DFT results

Cs3Tl3SnBi2 (Pmn21) | DFT-PBE | heat of formation -0.25 eV atom⁻¹